First-principles data

Crystal, Case, Theory, Remark, Result
a-TiO2 (4.1 OH/nm²), "reaction O-H* + Ru(tmm)(CO)3 → O-Ru(CO)3(tmm·H)* (Ru(tmm)(CO)3 = tricarbonyl(trimethylenemethane)ruthenium), supercell area of 1.46 nm²", HSE06-D3(BJ)//r2SCAN+rVV10, not checked against measurements; one patch of a glass that a learned potential made, "reaction energy with the products still adsorbed, referenced to the separated reactants -1.27 eV"
Al(CH3CH(CH2)CH3)3 adsorbed on Al-terminated γ-TiAl(110), -, rev-vdW-DF2, "some starts fell apart, so it may be short-lived", nearest-neighbour distance from adsorbate Al to surface Al 2.72 Å; nearest surface Ti distance from adsorbate Al 3.03 Å; nearest surface Al distance from adsorbate C 2.36 Å; max. Al-C bond length (adsorbate) 2.15 Å; longest C-C bond length in the adsorbate 1.55 Å